{"compound": "Hf₃Ru₄Zn", "space_group": "P4/mmm, tetragonal", "method": "r2SCAN meta-GGA", "N(EF) including spin-orbit coupling [per eV per atom]": 0.40, "cohesion energy calculated with SO coupling [eV/atom]": 6.16}
{"compound": "ZnPdF₄", "space_group": "I-4, tetragonal", "method": "r2SCAN meta-GGA", "in-plane electron effective mass m*ab [m0]": 1.6, "effective mass of electrons along the crystallographic c axis [m0]": 7.1}
{"compound": "CsMgPuF₆", "space_group": "Imma, orthorhombic", "method": "r2SCAN+U", "magnetic moment per atom [μB per atom]": 0.6}
{"compound": "Ti3MoPt", "space_group": "Cmcm", "method": "r2SCAN meta-GGA", "bulk resistivity times mean free path along the axis where the product is largest [×10⁻¹⁶ Ω m²]": 55.7}
{"compound": "Cs2Ac2NpS6", "space_group": "C2/m", "method": "r2SCAN+rVV10", "on-site magnetic moment m_Np [μB]": 2.95}
{"compound": "Zr₂Ni₃RhSi₄", "space_group": "P-4m2, tetragonal", "method": "r2SCAN meta-GGA", "Zr 4d partial density of states at the Fermi level per eV per Zr atom": 0.52, "Ni 3d partial density of states at the Fermi level per eV per Ni atom": 0.20, "Rh 4d partial density of states at the Fermi level per eV per Rh atom": 0.29, "Si 3p partial density of states at the Fermi level per eV per Si atom": 0.11}
{"compound": "Sc₈GeTe₄Se₃", "space_group": "R-3m, rhombohedral", "method": "r2SCAN meta-GGA", "principal EFG component Vzz at the Ge site [×10²¹ V/m²]": 0.65, "EFG asymmetry (Ge)": 0.00, "Ge quadrupolar coupling constant CQ (absolute value) [MHz]": 3.10, "frequency of the uppermost Ge NQR line [MHz]": 0.516, "principal EFG component Vzz at the Se site [×10²¹ V/m²]": -1.59, "EFG asymmetry (Se)": 0.77}
{"compound": "ζ-Cu₁₀Sn₃", "space_group": "P6₃/m, hexagonal", "method": "r2SCAN meta-GGA", "average QTAIM charge of Cu [e]": -0.08, "average QTAIM charge of Sn [e]": 0.26}
{"compound": "C₂₂H₂₂CoN₄O₆", "space_group": "P-1, triclinic", "method": "r2SCAN+rVV10", "magnetisation μ0M [T]": 0.065}
{"compound": "CsCu2Br2Cl", "space_group": "Cmcm", "method": "r2SCAN+rVV10", "principal EFG component Vzz at the Cs site [×10²¹ V/m²]": 4.34, "EFG asymmetry (Cs)": 0.01, "Cs quadrupolar coupling constant CQ (absolute value) [MHz]": 0.360, "frequency of the uppermost Cs NQR line [MHz]": 0.077, "principal EFG component Vzz at the Cu site [×10²¹ V/m²]": -2.00, "EFG asymmetry (Cu)": 0.47}
{"compound": "Pb₅Bi₁₇O₂₃(PO₄)₅", "space_group": "Cm, monoclinic", "method": "HSE06 hybrid DFT", "computed VBM–CBM gap [eV]": 3.7}
{"compound": "NaLiY2Cl8", "space_group": "Cmmm", "method": "r2SCAN+rVV10", "Li quadrupolar coupling constant CQ (absolute value) [MHz]": 0.087, "frequency of the uppermost Li NQR line [MHz]": 0.044, "principal EFG component Vzz at the Y site [×10²¹ V/m²]": -6.38, "EFG asymmetry (Y)": 0.69}